| formula | symmetry | case | functional | remark | result |
|---|---|---|---|---|---|
| cubic rhenium trioxide | - | -1% uniaxial strain along [001] | PBE | - | average electron speed at the Fermi level 8.618 10⁵ m/s; E_strained − E_unstrained 2.688 meV per atom; tension-positive uniaxial stress -6.542 GPa |
| TiSe2 (titanium diselenide) | P-3m1, #164 | on the lattice of HfSe2 | LDA | - | average electron speed at the Fermi level 2.553 10⁵ m/s |
| L12 trinickel silicide | - | - | r2SCAN | - | average electron speed at the Fermi level 1.712 10⁵ m/s |
| CoAgCu | Imm2, #44 | at 6 GPa | LDA | - | average electron speed at the Fermi level 2.288 10⁵ m/s; spin polarization near E_F -76.34 %; largest on-site spin moment 1.540 μ_B |
| TiCoAgAl | P4mm, #99 | -1.2% biaxial strain in the (001) plane | PBEsol | doubtful | average electron speed at the Fermi level 2.446 10⁵ m/s |
| TaAl2 | Fm-3m | - | PBE | - | average electron speed at the Fermi level 3.589 10⁵ m/s |
| Zr2CSi | Pmm2, #25 | - | PBE | - | average electron speed at the Fermi level 2.607 10⁵ m/s |
| NbAl2 | Fm-3m, #225 | - | r2SCAN | doubtful | average electron speed at the Fermi level 4.152 10⁵ m/s |
| TiCrN | P3m1, #156 | - | RPBE | - | average electron speed at the Fermi level 3.226 10⁵ m/s |
| AgAl3 | P4/mmm, #123 | - | PBE | doubtful | average electron speed at the Fermi level 9.715 10⁵ m/s |
| Sn2CGe | P-6m2 | - | LDA | doubtful: the k-mesh, or the interpolation on it, may be too coarse | average electron speed at the Fermi level 5.146 10⁵ m/s |
| bcc silver | - | - | r2SCAN | - | average electron speed at the Fermi level 14.35 10⁵ m/s; elastic stiffness constant C11 93.65 GPa; elastic stiffness constant C12 102.9 GPa; elastic stiffness constant C44 55.21 GPa |
| ZrN (zirconium nitride) | P63/mmc, #194 | +1% uniaxial strain along [0001] | PBEsol | doubtful | average electron speed at the Fermi level 4.739 10⁵ m/s |
| AuCu3-type Pd3Mg | - | - | revPBE | doubtful | average electron speed at the Fermi level 3.460 10⁵ m/s |
| TiMoN2 | P-3m1, #164 | - | PBEsol | doubtful | average electron speed at the Fermi level 3.520 10⁵ m/s |
| Pd3Au | Pm-3m, #221 | on the lattice of Cu3Au | revPBE | - | average electron speed at the Fermi level 3.496 10⁵ m/s |
| TeSe3 | P4/mmm, #123 | +1.6% uniaxial strain along [001] | r2SCAN | doubtful | average electron speed at the Fermi level 12.08 10⁵ m/s; E_strained − E_unstrained 1.421 meV per atom |
| MgAgAs-type ErNiSb | - | -2.25% biaxial strain in the (001) plane | PBEsol | - | average electron speed at the Fermi level 0.923 10⁵ m/s; largest on-site spin moment 2.640 μ_B; E_strained − E_unstrained 14.18 meV per atom; average of the two in-plane principal stresses (tension taken as positive) -5.183 GPa |
| NiCu | I41/amd, #141 | - | PBE | - | average electron speed at the Fermi level 2.013 10⁵ m/s; isotropically averaged Drude plasma energy 3.707 eV; ħω_p,ab 3.886 eV; c-axis Drude plasma frequency 3.318 eV; directionally averaged resistivity–mean free path product 12.60 10⁻¹⁶ Ω m²; product of resistivity and electron mean free path in the ab plane 12.52 10⁻¹⁶ Ω m² |
| PdPtAsI | P3m1, #156 | - | PBE | doubtful | average electron speed at the Fermi level 3.368 10⁵ m/s |
| V2MoRu | Fm-3m, #225 | at 1.5 GPa | SCAN | doubtful | average electron speed at the Fermi level 3.137 10⁵ m/s |
| BaSiCO | P3m1, #156 | - | PBEsol | doubtful | average electron speed at the Fermi level 2.205 10⁵ m/s |
| CoMo | Pm-3m, #221 | on the lattice of WMo | PBE | doubtful | average electron speed at the Fermi level 3.544 10⁵ m/s |
| AuBiO2 | P4mm, #99 | - | WC | - | average electron speed at the Fermi level 2.345 10⁵ m/s |